[r2SCAN] Sc6Mn2Bi [Immm]: nearest neighbours (Mn–Mn) = 2.26 Å, nearest neighbours (Sc–Mn) = 2.66 Å, nearest neighbours (Sc–Bi) = 3.08 Å
[r2SCAN+U] trigonal Ba3NpPu2O9 [P-3m1]: nearest neighbours (Pu–O) = 2.21 Å, nearest neighbours (Np–O) = 2.22 Å, nearest neighbours (Ba–O) = 3.12 Å
[r2SCAN] orthorhombic Yb2Os2O7 [Imma]: nearest neighbours (Os–O) = 1.95 Å, nearest neighbours (Yb–O) = 2.16 Å
[r2SCAN] tetragonal HfFeCoSi2 [I-4m2]: nearest neighbours (Co–Si) = 2.21 Å, nearest neighbours (Fe–Si) = 2.21 Å, nearest neighbours (Hf–Si) = 2.91 Å
[r2SCAN] orthorhombic CaIrZn4 [Pmma]: nearest neighbours (Ir–Zn) = 2.42 Å, nearest neighbours (Ca–Ir) = 2.86 Å
[r2SCAN] orthorhombic Ag2SbBS4 [Pmn2_1]: nearest neighbours (B–S) = 1.90 Å, nearest neighbours (Sb–S) = 2.48 Å, nearest neighbours (Ag–S) = 2.51 Å
[r2SCAN] monoclinic Ca2Ag3Ga [Cm]: nearest neighbours (Ag–Ga) = 2.63 Å, nearest neighbours (Ca–Ag) = 3.11 Å
[r2SCAN] triclinic Cu6OF11 [P1]: nearest neighbours (Cu–O) = 1.84 Å, nearest neighbours (Cu–F) = 1.87 Å
[r2SCAN+U] triclinic Rb7EuFe6O2(PO4)8 [P-1]: nearest neighbours (P–O) = 1.52 Å, nearest neighbours (Fe–O) = 1.89 Å, nearest neighbours (Eu–O) = 2.28 Å, nearest neighbours (Rb–O) = 2.78 Å
[r2SCAN] tetragonal CuScOS [P4/nmm]: nearest neighbours (Sc–O) = 2.08 Å, nearest neighbours (Cu–S) = 2.39 Å
[r2SCAN] Ti2RhPd [I4/mmm]: nearest neighbours (Ti–Pd) = 2.73 Å, nearest neighbours (Ti–Rh) = 2.73 Å
[r2SCAN+rVV10] Ba2ZrS4 [I4/mmm]: nearest neighbours (Zr–S) = 2.48 Å, nearest neighbours (Ba–S) = 3.07 Å
[r2SCAN] orthorhombic Mo2Ir3B5 [Imm2]: nearest neighbours (B–B) = 1.78 Å, nearest neighbours (Ir–B) = 2.16 Å, nearest neighbours (Mo–B) = 2.20 Å
[r2SCAN] orthorhombic NbFeSi [Cmcm]: nearest neighbours (Fe–Si) = 2.37 Å, nearest neighbours (Nb–Si) = 2.60 Å
[r2SCAN+rVV10] monoclinic C5H6N4O [P2_1/c]: nearest neighbours (H–O) = 1.00 Å, nearest neighbours (H–N) = 1.01 Å, nearest neighbours (C–H) = 1.08 Å, nearest neighbours (C–N) = 1.30 Å
[r2SCAN+rVV10] orthorhombic BaGd2Te4 [Pnma]: nearest neighbours (Gd–Te) = 3.07 Å, nearest neighbours (Ba–Te) = 3.54 Å